DFT results

tetragonal SrRh4P3 (P4/mmm, #123), sheared by +2.4% between the [110] and [001] axes by MACE-MPA-0 (machine-learned potential) -> energy relative to the unstrained structure 0.548 meV/atom, shearing stress (τ) 0.439 GPa